crystal & symmetry & case & theory & remark & result \\
\hline
4H-carborundum & - & native C interstitial adjacent to O in an interstitial position ($\mathrm{C_{i}}$–$\mathrm{O_{i}}$), net spin 1 μB at charge +1 and 0 μB at charge 0 & HSE06 hybrid DFT & such energies were too low in their lab check & vertical luminescence energy for conduction-band electron capture, initial defect charge +1 0.53 eV; E$_{opt}$ (vertical), electron photoionization to the conduction band from charge 0 2.01 eV; vertical PL energy, valence band hole captured by the defect at q = 0 1.13 eV; vertical valence-band-to-defect transition energy, initial charge +1 2.61 eV \\
zinc blende gallium(III) phosphide & F-43m & antisite Ga on the P sublattice (GaP), net spin 2 μB at charge 0 and 1 μB at charge -1 & DD-r²SCAN & the spin is unsure; such values missed their lab check & vertical luminescence energy for conduction-band electron capture, initial defect charge 0 1.21 eV; E$_{opt}$ (vertical), electron photoionization to the conduction band from charge -1 1.73 eV; vertical PL energy, valence band hole captured by the defect at q = -1 0.62 eV; vertical valence-band-to-defect transition energy, initial charge 0 1.15 eV \\
rutile titania & P4$_{2}$/mnm & substitutional Pd impurity at the Ti site (PdTi), net spin 2 μB at charge +2 and 1 μB at charge +1 & DD-r²SCAN & the same atoms are lower as another defect; depends on the cell's size; such values missed their lab check & vertical luminescence energy for conduction-band electron capture, initial defect charge +2 2.03 eV \\
baddeleyite-type hafnium dioxide & - & substitutional C impurity at the O site adjacent to an O vacancy (CO–VO), on the O site with 4 Hf neighbours at a mean 2.20 Å and the O site with 3 Hf neighbours at a mean 2.08 Å, net spin 0 μB at charge +2 and 1 μB at charge +1, in a metastable form at charge +1 & HSE06 hybrid DFT & it has rearranged away from the named sites; one charge is never the lowest (negative U); such energies were too low in their lab check & vertical luminescence energy for conduction-band electron capture, initial defect charge +2 0.14 eV; E$_{opt}$ (vertical), electron photoionization to the conduction band from charge +1 2.65 eV \\